DFT results

BEEF-vdW predicts that Ge at the Al position (Ge_Al) in β-cobalt aluminide (1 out of 16) has a density of states within about 0.4 eV of the Fermi level of 0.594 states/eV per atom.
r2SCAN meta-GGA predicts that AuCu5Ga2 (I4/mmm) has a density of states within about 0.4 eV of the Fermi level of 0.281 states/eV per atom.
vdW-DF-C09 gives Zr at the Ti position (Zr_Ti) in Ti2W5 (Fmmm) (doped with 25% zirconium) a density of states within about 0.4 eV of the Fermi level of 0.815 states/eV per atom.
BEEF-vdW gives V5Pt4Pd (P4/mmm) a density of states within about 0.4 eV of the Fermi level of 0.971 states/eV per atom.
r²SCAN+rVV10 predicts that Sb at the Pd position (Sb_Pd) in TaPd2 (Immm) (1 out of 18) has a density of states within about 0.4 eV of the Fermi level of 0.499 states/eV per atom.
OFR2 gives a neutral Pd self-interstitial (Pd_i) in Pd8AuSn6 (R-3) (30 atoms/cell) a density of states within about 0.4 eV of the Fermi level of 0.389 states/eV per atom.
r2SCAN meta-GGA predicts that Re3As7 (Im-3m) has a density of states within about 0.4 eV of the Fermi level of 0.464 states/eV per atom.
r2SCAN meta-GGA predicts that Ag at the Cu position (Ag_Cu) (12-fold site) in Cu7Al6 (R-3m) (1 out of 28) (remark: doubtful) has a density of states within about 0.4 eV of the Fermi level of 0.284 states/eV per atom.
r2SCAN meta-GGA gives a neutral La vacancy (V_La) (14-fold site) in La2O (P4/mmm) (24 atoms/cell) a density of states within about 0.4 eV of the Fermi level of 0.877 states/eV per atom.
r²SCAN+SOC gives ZrV2B2 (I4/mmm) a density of states within about 0.4 eV of the Fermi level of 0.495 states/eV per atom.
r²SCAN+D3(BJ) gives a neutral Pt vacancy (V_Pt) (site 3 of 7) in Pt7PdGe2Si6 (Pm) (32 atoms/cell) a density of states within about 0.4 eV of the Fermi level of 0.229 states/eV per atom.
GGA-PBEsol predicts that Ti substituting for Zr in Hf6Zr2Mn (P-62m) (1 in 6) has a density of states within about 0.4 eV of the Fermi level of 1.139 states/eV per atom.
SG4 gives Ta2PtCoCu2Al2 (P-4m2) a density of states within about 0.4 eV of the Fermi level of 0.380 states/eV per atom.
WC gives a neutral Cu self-interstitial (Cu_i) in CuGa5 (I4/mcm) (24 atoms/cell) a density of states within about 0.4 eV of the Fermi level of 0.337 states/eV per atom.
r²SCAN+SOC gives a neutral Cu antisite on the Al site (Cu_Al) in PtCu2Al (C2/m) (36 atoms/cell) a density of states within about 0.4 eV of the Fermi level of 0.299 states/eV per atom.
GGA-PBEsol gives a neutral Ca vacancy (V_Ca) in Ca2CoNi3P4 (P-4m2) (40 atoms/cell) a density of states within about 0.4 eV of the Fermi level of 0.591 states/eV per atom, a spin polarisation near the Fermi level of -6.17 % and a largest spin moment on one atom of 0.618 μB.
GAM predicts that a neutral vanadium vacancy (Vac_V) (site 3 of 7) in V13Pd3 (Amm2) (32 atoms/cell) has a density of states within about 0.4 eV of the Fermi level of 1.192 states/eV per atom.
HSE12 gives Sr4Zn3Ga (Pmm2) a density of states within about 0.4 eV of the Fermi level of 0.615 states/eV per atom.
N12 predicts that a neutral Ti vacancy (V_Ti) in TiW2Al5 (P4/mmm) (32 atoms/cell) has a density of states within about 0.4 eV of the Fermi level of 0.549 states/eV per atom.
DFT-LDA predicts that P at the Ge position (P_Ge) (site 1 of 5) in Sn3Si3CGe5 (Cm) (1 out of 15) has a density of states within about 0.4 eV of the Fermi level of 0.152 states/eV per atom.
r2SCAN meta-GGA gives a neutral O self-interstitial (O_i) in YCu7O12 (Im-3) (40 atoms/cell) a density of states within about 0.4 eV of the Fermi level of 0.348 states/eV per atom.
GGA-PBEsol predicts that Hf6NbC4N3 (Cm) has a density of states within about 0.4 eV of the Fermi level of 0.216 states/eV per atom.
OFR2 gives Au3F8 (P2_1/c) a density of states within about 0.4 eV of the Fermi level of 0.259 states/eV per atom.
HSE06 hybrid DFT gives a neutral Hf vacancy (V_Hf) (site 2 of 2) in YHf3N4 (P6_3/mmc) (48 atoms/cell) a density of states within about 0.4 eV of the Fermi level of 0.206 states/eV per atom.